First-principles data

At the HISS level, a Bi dopant on a Sn site (Bi_{Sn}) in Zr₆PdSn₂ (P31m, #157) (1 in 6) shows a density of states within about 0.4 eV of the Fermi level of 0.611 states/eV per atom.
At the optB86b-vdW level, neutral interstitial Ni (Niᵢ) in Ni₄Ag₃In₃ (P-3m1, #164) (30-atom cell) shows a density of states within about 0.4 eV of the Fermi level of 0.570 states/eV per atom.
According to LDA, PdAl₂ (Fm-3m, #225) has a density of states within about 0.2 eV of the Fermi level of 0.385 states/eV per atom and a mean Fermi velocity of 10.62 10⁵ m/s.
According to HSE12s, the (10-10) Cd₃S₂Se surface (P6₃mc, #186) (10.9 Å film) has a computed band gap of 2.20 eV.
According to BLYP, a neutral Ba vacancy (site 2 of 2) in Ba3HfFe2O9 (P-3m1) (30-atom cell) has a net spin moment of the cell of 14 μB and a largest spin moment on one atom of 3.054 μB.
At the r²SCAN+rVV10 level, neutral interstitial N (Nᵢ) in Nb₂MoCrN₄ (C2/m, #12) (32-atom cell, from the pure elements) shows a defect formation energy of 2.58 eV.
According to r²SCAN, a Br dopant on an I site (Br_{I}) in a sheet of Ca₂MnI₆ (1 in 24) has an electron affinity of 3.45 eV.
According to TASK, TaSn₄S₆Se₄ (P3m1, #156) has a density of states within about 0.4 eV of the Fermi level of 0.157 states/eV per atom.
At the r²SCAN level, Hg substituting for In in MgHf4InC2 (P-6m2) (1 in 4) shows a change in volume per atom of -0.220 %.
At the PBEsol level, Mg3VO4 (Pm-3m) shows a computed widest gap near the Fermi level of 0.717 eV and a computed gap between filled and empty levels of 0.717 eV.
According to PBEsol, the (11-20) Ni₂CuAl₄ surface (R3m, #160) (4.1 Å film) has a work function of 4.36 eV.
At the r²SCAN level, the (100) KNa₂CrO₄ surface (I-42m, #121) (11.5 Å film) shows a surface energy of 0.49 J/m².